Simulation summary

Task: estimate the HSE06 result for Ge3S2Se [#11].
Answer: theoretical smallest direct band-gap energy E_g,dir 1.28 eV and theoretical energy gap including spin-orbit interaction 0.89 eV

Q: What does r2SCAN give for HgKO2Rb [#107]?
A: The theoretical smallest direct band-gap energy E_g,dir is 2.64 eV and the theoretical energy gap including spin-orbit interaction is 2.44 eV.